Calculated properties

MgO(100) (clean surface), surface Mg atom (bonded to 5 O; 2.2 Å below the adsorbate-free surface's top heavy atom) beside intact adsorbed ZrCl4, areal coverage of 0.71 per square nanometer by PBEsol ΔSCF on r²SCAN+rVV10 geometries (remark: its lab check passed, but had no case like this; a bond of the surface opens) => magnesium 2p3/2 core-electron binding energy shift (ΔCEBE) from the same level in the substrate 0.46 eV